Calculated properties

## amorphous SiO2 surface with an OH density of 4.1 nm⁻², reaction benzotriazole → C6H4N3* + H* (by N-H scission, opening one of the surface's Si-O bonds), A = 1.45 nm², P = 10 Pa
transition-state theory on ωB97M-V//r²SCAN+rVV10 results
remark: r2SCAN+rVV10 missed its lab check on sticking probabilities; one patch of a glass that a learned potential made; the slab has a lower form; with estimated vibrations
log10 of the forward rate constant from the adsorbed state (s⁻¹) at 250 °C: -5.9

## β-Si3N4(0001) with 6.0 OH and 6.0 NH per nm², reaction Mo(MeCp)(CO)2(NO) → Mo(MeCp)(CO)(NO)* + CO (Mo(MeCp)(CO)2(NO) = dicarbonyl(methylcyclopentadienyl)(nitrosyl)molybdenum), 1.50 nm² cell, gas at 10 Pa
transition-state theory on ωB97M-V//r²SCAN+rVV10 results
remark: r2SCAN+rVV10 missed its lab check on sticking probabilities; a lower path may exist; the slab has a lower form; with estimated vibrations
log10 of the forward rate constant from the adsorbed state (s⁻¹) at 250 °C: 0.0